- Mo(111) with adsorbed CH₂: rev-vdW-DF2 shortest C-Mo distance (adsorbate C, surface Mo) 2.16 angstrom, C-H bond length of the adsorbed species 1.11 angstrom
- CH₂N bound to the (001) face of β-Mo₂N terminated by both molybdenum and nitrogen: rev-vdW-DF2 shortest C-Mo distance (adsorbate C, surface Mo) 2.23 angstrom, shortest N-Mo distance (adsorbate N, surface Mo) 2.13 angstrom, C-H bond length of the adsorbed species 1.10 angstrom, C-N bond length of the adsorbed species 1.41 angstrom